First-principles data

NbRh (#123), -0.8% biaxial strain in the (100) plane by SevenNet-l3i5 (machine-learned potential) (remark: without LO-TO splitting) → highest zone-center phonon frequency 165 cm-1